Compound; Symmetry; System; Theory; Remark; Result
Ba2IrZnS6; Fm-3m; -; r²SCAN; -; "νH 0.393; vL (polycrystal) 4.170 km s⁻¹; vt (polycrystal) 1.754 km s⁻¹; θD from elastic constants 209.7 K"
C3H9ClPb; P21/m, monoclinic; -; PBEsol+D3(BJ); doubtful; mh* (harmonic average over directions) 2.736 m0
CdGa3; Cmmm, orthorhombic; -; HSE06; -; N(E) within ~0.2 eV of EF 0.270 states/eV per atom
TaTi3Si4C8; R3m, rhombohedral; under an applied pressure of 6 GPa; GGA-PBEsol; -; V/N 11.4 Å^3/atom
C20H12Br2N4O4; Cc, monoclinic; -; rVV10; -; mh* (harmonic average over directions) 2.967 m0
Nb3V2W3; Immm; -; r2SCAN+SOC; -; N(E) within ~0.2 eV of EF 0.849 states/eV per atom
MnCo2Pt8; C2/m, monoclinic; -2% (100) biaxial strain; GGA-PBEsol; -; magnetization M 0.83 μB/atom
LaMn2Si2C; P4/mmm, tetragonal; spin-polarized, FM; BLYP; -; V/N 14.8 Å^3/atom
Mg2SnSiN4; I-42m; -; r²SCAN; -; "E_onset (α = 10 μm⁻¹) 3.865 eV; reflectivity at 589 nm 16.28 %; refractive index at 589 nm 2.353; imaginary part of the refractive index at 589 nm 0.000; refractive index at 193 nm 2.302; imaginary part of the refractive index at 193 nm 1.039"
V4CuTe8; F-43m, cubic; -; GGA-PBEsol; -; enthalpy of formation -0.29 eV per atom
Ba2NCl; R-3m; -; AM05; -; mh* (harmonic average over directions) 1.822 m0
Mo4Ru2NiAl9; P4mm, tetragonal; -; HSE12s; -; computed E_gap 0.00 eV